First-principles data

Compound	Symmetry	Theory	Mean Bader basin volume (Sr) [Å³]	Mean Bader basin volume (Sn) [Å³]	Mean Bader basin volume (Se) [Å³]
SrSn2Se4	#62	r2SCAN+rVV10	20.2	23.1	40.3